Simulation summary

Compound  Space group  Case  Method  Result
Mn3Ge2  R-3m, No. 166  -  LDA  net moment 1.0 μB per atom
Ti2GaN  P63/mmc  Co substituting for Ga, 1 in 8  r2SCAN+rVV10  density of states within about 0.4 eV of the Fermi level 0.426 states/eV per atom